Simulation summary

| Crystal | Symmetry | Case | Method | Remark | Result |
|---|---|---|---|---|---|
| W2MoVO8 | Cmm2 | (010) surface, 10.2 Å film | DFT-r2SCAN | - | DOS within ~0.2 eV of EF 0.246 states/eV per atom; spin polarization ratio near the Fermi energy -0.04 %; largest local spin magnetic moment μ_spin 1.492 μ_B |
| (10-10) InLa3Ru surface | P63/mmc | 13.0 Å film | DFT-r2SCAN | - | DOS within ~0.2 eV of EF 0.729 states/eV per atom |
| LaPd2Sn2 | C2/m | - | vdW-DF-C09 | - | DOS within ~0.2 eV of EF 0.526 states/eV per atom |
| 2H-tantalum disulfide | - | - | DFT (LDA) | doubtful: the average over energy may be far from the value at the Fermi level itself, and can even change the other way | DOS within ~0.2 eV of EF 0.793 states/eV per atom |
| (0 1 0) GaLa2Ni2 surface | C2/c | 8.2 Å film | EV93 | - | DOS within ~0.2 eV of EF 0.816 states/eV per atom |
| (1 0 0) Al5Ti surface | Cmmm | 7.9 Å film | DFT-HSE06 | - | DOS within ~0.2 eV of EF 0.498 states/eV per atom |
| (1 0 1) Pd5Rh surface | P4/mmm | 10.6 Å film | AM05 | doubtful | DOS within ~0.2 eV of EF 2.160 states/eV per atom |
| (0 1 0) In3Ni5Sn2 surface | Cmcm | 12.7 Å film | HISS | doubtful | DOS within ~0.2 eV of EF 0.345 states/eV per atom |